formula	symmetry	functional	median energy of the optical transitions [eV]
SrPbPI	Pmm2	r2SCAN+rVV10	4.066